DFT results

Formula & Space group & Theory & Bulk modulus B [GPa] \\
\hline
Pr2Co2Al & Immm & r²SCAN & 70 \\